Computed values

With HSE06 hybrid DFT, we obtain for rhombohedral As3 O12 Rb1 Sn2 (R$\bar{3}$c) a computed direct gap E$_g$^dir of 4.22 eV, a computed energy gap including spin-orbit interaction of 4.22 eV and a computed smallest same-k valence-to-conduction gap with SOC of 4.22 eV. With r2SCAN+rVV10, we obtain for triclinic Cs1 K1 Se1 Sn1 Te2 (P$\bar{1}$) an average net Bader charge per Cs atom of 0.79 e, an average net Bader charge per K atom of 0.81 e, an average net Bader charge per Sn atom of 0.92 e, an average net Bader charge per Te atom of -0.75 e and an average net Bader charge per Se atom of -1.01 e. With r2SCAN meta-GGA, we obtain for rhombohedral Ag1 Li4 S8 U3 (R$\bar{3}$m) a magnitude of the U spin magnetic moment with spin-orbit coupling of 2.00 μ_B and a net spin magnetic moment including spin–orbit interaction of 6.66 μB per formula unit. With HSE06 hybrid DFT, we obtain for CsRbCoBr4 (P21/m) a computed direct gap E$_g$^dir of 4.24 eV. Calculations on hexagonal Ni1 Te2 Ti6 (P$\bar{6}$2m) with r2SCAN meta-GGA yield a plasma frequency ω$_p$ of 2.47 eV, a root-mean-square Fermi velocity of 2.37 ×10⁵ m/s, a bulk resistivity × electron mean free path of 20.4 ×10⁻¹⁶ Ω m², a minimum plasma frequency of 0.92 eV, a largest principal plasma frequency of 4.07 eV and a ρ × λ (best axis) of 7.56 ×10⁻¹⁶ Ω m². With r2SCAN meta-GGA, we obtain for orthorhombic Ag9 Ca11 Pd4 (Cmmm) an atomic volume of 23.8 Å³ per atom. Calculations on RbLiUS3 (Cmcm) with r2SCAN+rVV10 yield a rubidium electric field gradient (V$_{zz}$) of 2.13 ×10²¹ V/m², a rubidium electric field gradient (EFG) asymmetry parameter of 0.01, a size of the Rb NMR quadrupolar coupling C$_Q$ of 6.88 MHz, a Rb NQR frequency ν$_{NQR}$ (highest line) of 3.44 MHz, a lithium electric field gradient (V$_{zz}$) of 0.055 ×10²¹ V/m² and a lithium electric field gradient (EFG) asymmetry parameter of 0.85. With r2SCAN meta-GGA, we obtain for Mg2Pd2Bi (P4/mbm) a real permittivity ε′ at 633 nm of -18 and an imaginary part of the relative permittivity at 633 nm of 18. With r2SCAN meta-GGA, we obtain for orthorhombic dinickel silicide (Pnma) a 44 component of the elastic stiffness tensor in Voigt notation of 62.8 GPa, a 55 component of the elastic stiffness tensor in Voigt notation of 59.0 GPa and a 66 component of the elastic stiffness tensor in Voigt notation of 79.6 GPa. With r2SCAN meta-GGA, we obtain for SrCu2Zn3 (Cmcm) a 11 component of the elastic stiffness tensor in Voigt notation of 102 GPa, a 12 component of the elastic stiffness tensor in Voigt notation of 47.6 GPa, a 13 component of the elastic stiffness tensor in Voigt notation of 40.5 GPa, a 22 component of the elastic stiffness tensor in Voigt notation of 115 GPa, a 23 component of the elastic stiffness tensor in Voigt notation of 67.7 GPa and a 33 component of the elastic stiffness tensor in Voigt notation of 120 GPa. Calculations on cubic Pd1 Rh7 (Fm$\bar{3}$m) with r2SCAN meta-GGA yield an absorption cross section per particle volume (C$_{abs}$/V) for a small sphere immersed in water, 400 to 700 nm of 6.4 μm²/μm³ and an absorption cross section per particle volume (C$_{abs}$/V) for a small sphere immersed in water, 700 to 1350 nm of 1.4 μm²/μm³. With r2SCAN shifted to the HSE06 gap, we obtain for rhombohedral As1 P1 Sn1 Zn1 (R3m) a refractive index extrapolated to infinite wavelength of 3.44, a high-frequency relative permittivity of 11.9, a real part of the complex refractive index at 589 nm of 4.03, an optical anisotropy Δn in the long-wavelength limit of 0.147, an optical birefringence at 589 nm of 0.913 and a photon energy at which the direct absorption coefficient reaches 1 μm⁻¹ of 0.67 eV. Calculations on orthorhombic Ba2 Pd1 Zn5 (Cmcm) with r2SCAN meta-GGA yield an ε$_2$^inter(3 eV) of 8.1 and an ε$_2$^inter(5 eV) of 3.4. With HSE06 hybrid DFT, we obtain for stannite Ag2CdGeSe4 (I-42m) a computed direct gap E$_g$^dir of 0.87 eV, a computed energy gap including spin-orbit interaction of 0.78 eV and a computed smallest same-k valence-to-conduction gap with SOC of 0.78 eV. Calculations on hexagonal Co1 Cu1 P2 Sr2 (P$\bar{6}$m2) with r2SCAN meta-GGA yield a maximum sphere-projected spin moment of 1.65 μ_B. With r2SCAN meta-GGA, we obtain for triclinic Au3 Mg1 Pd2 (P$\bar{1}$) a shortest Mg–Pd distance of 2.74 angstrom, a shortest Mg–Au distance of 2.78 angstrom and a shortest Pd–Au distance of 2.80 angstrom. Calculations on trigonal Cd1 Cl6 Tc1 (P$\bar{3}$1m) with r2SCAN+rVV10 yield an effective mass of electrons of 23.00 m_e. With r2SCAN+rVV10 shifted to the HSE06 gap, we obtain for monoclinic Br5 I1 In6 (C2/m) a refractive index extrapolated to infinite wavelength of 2.67, a high-frequency relative permittivity of 7.15, a real part of the complex refractive index at 589 nm of 3.17, an optical anisotropy Δn in the long-wavelength limit of 0.181, an optical birefringence at 589 nm of 0.162 and a photon energy at which the direct absorption coefficient reaches 1 μm⁻¹ of 1.37 eV. With r2SCAN+U, we obtain for 2H-barium cobaltite a ⟨V$_{Bader}$⟩(Ba) of 22.5 Å³, a ⟨V$_{Bader}$⟩(Co) of 6.5 Å³ and a ⟨V$_{Bader}$⟩(O) of 12.4 Å³. Calculations on Na2CeSb2Se6 (C2/m) with r2SCAN+rVV10 yield a linear pressure coefficient of E$_g$ of -4.8 meV/GPa, a computed hydrostatic deformation potential of the gap (dE_g/dlnV) of 0.14 eV, a computed volume deformation potential of the minimum direct band gap of 0.17 eV and a hydrostatic bulk modulus of 29.3 GPa. Calculations on huangite (CaAl$_6$(SO$_4$)$_4$(OH)$_{12}$) with r2SCAN+rVV10 yield a ⟨V$_{Bader}$⟩(Ca) of 12.1 Å³, a ⟨V$_{Bader}$⟩(Al) of 3.2 Å³, a ⟨V$_{Bader}$⟩(H) of 1.7 Å³, a ⟨V$_{Bader}$⟩(S) of 3.3 Å³ and a ⟨V$_{Bader}$⟩(O) of 13.9 Å³. Calculations on orthorhombic Ba2 Be1 Np1 S5 (Cmc2$_1$) with r2SCAN+rVV10 yield a 5p-projected electron count per Ba site in the occupied bands of 6.0, an occupied Ba 5p band centre relative to the VBM of -11.84 eV, a 6d-projected electron count per Np site in the occupied bands of 2.3, a 5f-projected electron count per Np site in the occupied bands of 3.9, an occupied Np 5f band centre relative to the VBM of -0.61 eV and a 3p-projected electron count per S site in the occupied bands of 4.8. Calculations on tetragonal Nb1 O4 V1 (I4$_1$md) with r2SCAN+U yield an effective mass of electrons of 2.70 m_e. Calculations on monoclinic Br2 Cs1 F7 (P2$_1$/c) with r2SCAN meta-GGA yield an energy above the hull (EAH) of 0.0 meV per atom, a cohesive energy of 2.38 eV atom⁻¹ and a density of 3.76 g/cm³.